- La3BiO6 [P21/m], partner: Pd(001), face: (0 0 1): r2SCAN adhesion work on the Pd(001) surface (r2SCAN meta-GGA) 1.04 J/m^2, adhesion-to-cohesion ratio for contact with palladium (001) at the r²SCAN level 0.30, interfacial energy with Pd(001) (r2SCAN) 1.50 J/m^2
- barium zinc niobate [P-3m1]: r2SCAN adhesion work on the Pd(001) surface (r2SCAN meta-GGA) 0.57 J/m^2